Computed values

Formula & Case & Method & Remark & Molecular ΔE$_{ads}$ (negative for binding) [eV] \\
\hline
amorphous SiO$_{2}$ surface with an OH density of 4.1 nm⁻² & MoO2Cl2 adsorbed on a full inhibitor layer of acetic acid (bound by AcOH + OH* → C2H3O2* + H2O; 3.4 per nm²), less one molecule per cell,, supercell area of 1.45 nm² & ωB97M-V//r2SCAN+rVV10 & not checked against measurements; one patch of a glass that a learned potential made; the slab has a lower form & -0.86 \\